Calculated properties

hexagonal SrHOI in P63mc, No. 186, biaxially strained by -3% in the (0001) plane
functional: LDA
energy relative to the unstrained structure: 11.75 meV per atom
mean biaxial stress (tension positive): -2.995 GPa

2H-WSe2, +3% uniaxial strain parallel to [11-20]
functional: GFN1-xTB (tight binding)
energy relative to the unstrained structure: 8.584 meV per atom
uniaxial stress (tension positive): 4.668 GPa

cuprite Cu2O, [110]–[001] shear strain: +4.5%
functional: r2SCAN
energy relative to the unstrained structure: 0.542 meV per atom
shear stress: 0.310 GPa

YInO3 in Pnma, -1.5% biaxial strain in the (001) plane
functional: CHGNet 0.3.0+D3(BJ) (machine-learned potential)
energy relative to the unstrained structure: 3.472 meV per atom
mean biaxial stress (tension positive): -2.953 GPa

Cs2ZnF5 in P4/mmm, +2% biaxial strain in the (001) plane, other dimensions held
functional: MACE-MPA-0 (machine-learned potential)
energy relative to the unstrained structure: 2.463 meV per atom
mean biaxial stress (tension positive): 0.766 GPa

BaYSe2F in P4/mmm, -3% biaxial strain in the (001) plane
functional: PBEsol
energy relative to the unstrained structure: 24.91 meV per atom
mean biaxial stress (tension positive): -5.391 GPa

zinc blende CdSe in F-43m, No. 216, +3% uniaxial deformation along [111], cell otherwise fixed
functional: Stillinger-Weber (force field)
energy relative to the unstrained structure: 7.644 meV per atom
uniaxial stress (tension positive): 2.905 GPa

monoclinic AlPO4 in P21, No. 4, biaxially strained by -1.2% in the (001) plane
functional: r2SCAN+D3(BJ)-ATM
energy relative to the unstrained structure: 0.527 meV per atom
mean biaxial stress (tension positive): -0.473 GPa

tetragonal AgTi4 in I4/mmm, No. 139, [100]–[001] shear strain: +4.5%
functional: EAM (force field)
energy relative to the unstrained structure: 5.810 meV per atom
shear stress: 2.316 GPa

orthorhombic CdMgSTe in Pmm2, No. 25, biaxially strained by -2.25% in the (100) plane
functional: LDA
energy relative to the unstrained structure: 6.734 meV per atom
mean biaxial stress (tension positive): -1.682 GPa

Bi2Ti4O11 in C2/m, +1% uniaxial strain along [010]
functional: PBEsol
energy relative to the unstrained structure: 0.894 meV per atom
uniaxial stress (tension positive): 2.377 GPa

YPt3P in P4mm, -2% biaxial strain in the (001) plane
functional: PET-MAD-S 1.6 (machine-learned potential)
energy relative to the unstrained structure: 9.531 meV per atom
mean biaxial stress (tension positive): -4.658 GPa

tetragonal Ge2Si in I41/amd, No. 141, biaxially strained by -1% in the (110) plane
functional: GFN1-xTB (tight binding)
energy relative to the unstrained structure: 1.669 meV per atom
mean biaxial stress (tension positive): -1.142 GPa

tetragonal GeSi2 in I41/amd, No. 141, biaxially strained by +0.8% in the (001) plane
functional: GFN1-xTB (tight binding)
energy relative to the unstrained structure: 1.050 meV per atom
mean biaxial stress (tension positive): 0.914 GPa

trigonal CaMn2P2 in P-3m1, No. 164, -1.5% uniaxial strain parallel to [0001]
functional: SevenNet-l3i5 (machine-learned potential)
energy relative to the unstrained structure: 1.223 meV per atom
uniaxial stress (tension positive): -1.578 GPa

orthorhombic Si7C in Pmm2, No. 25, -2.4% uniaxial deformation along [100], cell otherwise fixed
functional: LAK
energy relative to the unstrained structure: 7.295 meV per atom
uniaxial stress (tension positive): -5.439 GPa

trigonal Al6As5Sb in P3m1, No. 156, biaxially strained by -3% in the (0001) plane
functional: r2SCAN
energy relative to the unstrained structure: 22.99 meV per atom
mean biaxial stress (tension positive): -5.348 GPa

orthorhombic Cs2SnBrCl3I2 in Fmm2, No. 42, biaxially strained by +3% in the (100) plane
functional: r2SCAN
energy relative to the unstrained structure: 2.746 meV per atom
mean biaxial stress (tension positive): 0.376 GPa

Al2PAs in R3m, +0.75% biaxial strain in the (0001) plane
functional: LDA
energy relative to the unstrained structure: 1.309 meV per atom
mean biaxial stress (tension positive): 1.285 GPa

monoclinic Ca6Se3O2 in C2/m, No. 12, biaxially strained by +1% in the (001) plane
functional: r2SCAN
energy relative to the unstrained structure: 1.662 meV per atom
mean biaxial stress (tension positive): 1.162 GPa

tetragonal TaRu5Si4 in P4/mmm, No. 123, biaxially strained by +0.75% in the (110) plane
functional: GAM
remark: doubtful
energy relative to the unstrained structure: 1.889 meV per atom

chalcopyrite ZnSnP2 in I-42d, No. 122, -1.5% uniaxial strain parallel to [110]
functional: r2SCAN
energy relative to the unstrained structure: 1.861 meV per atom
uniaxial stress (tension positive): -1.772 GPa

orthorhombic BaSrO4 in Cmmm, No. 65, biaxially strained by -1% in the (100) plane
functional: r2SCAN+D4
energy relative to the unstrained structure: 1.713 meV per atom
mean biaxial stress (tension positive): -1.859 GPa

moganite (SiO2) in C2/c, No. 15, biaxially strained by +3% in the (100) plane
functional: r2SCAN
energy relative to the unstrained structure: 3.870 meV per atom
mean biaxial stress (tension positive): 1.536 GPa

orthorhombic CN in Pnnm, No. 58, biaxially strained by -1.5% in the (010) plane
functional: PBEsol
energy relative to the unstrained structure: 9.254 meV per atom
mean biaxial stress (tension positive): -16.03 GPa

monoclinic InAl4As2Sb3 in Cm, No. 8, +2% uniaxial strain parallel to [010]
functional: r2SCAN
energy relative to the unstrained structure: 2.941 meV per atom
uniaxial stress (tension positive): 1.691 GPa

1T-HfSe2 in P-3m1, -0.5% uniaxial strain along [0001]
functional: SCAN+rVV10
energy relative to the unstrained structure: 0.134 meV per atom
uniaxial stress (tension positive): -0.185 GPa

tetragonal SrCa3S4 in P4/mmm, No. 123, +1.5% uniaxial strain parallel to [110]
functional: BEEF-vdW
energy relative to the unstrained structure: 1.638 meV per atom
uniaxial stress (tension positive): 1.454 GPa

tetragonal Hf3SnO8 in I-42m, No. 121, +3.6% biaxial strain parallel to (001), zero out-of-plane strain
functional: r2SCAN
energy relative to the unstrained structure: 50.60 meV per atom
mean biaxial stress (tension positive): 18.63 GPa

monoclinic InGaBAlP4 in Pm, No. 6, -1.2% uniaxial strain parallel to [001]
functional: LDA
energy relative to the unstrained structure: 1.293 meV per atom
uniaxial stress (tension positive): -1.839 GPa

Si4C3Ge in Pmm2, +1% biaxial strain in the (001) plane
functional: r2SCAN+SOC
remark: doubtful
energy relative to the unstrained structure: 2.443 meV per atom

tetragonal LiAgGa2Te4 in I-4, No. 82, +2.4% uniaxial strain parallel to [110]
functional: r2SCAN
energy relative to the unstrained structure: 2.106 meV per atom
uniaxial stress (tension positive): 0.916 GPa